First-principles data

[MACE-MPA-0 (machine-learned potential)] Al2CuPt2 (#156), Ru_Pt defect (next to 5 Al, 3 Cu and 3 Pt), site fraction 1/12: substitution energy = 1.43 eV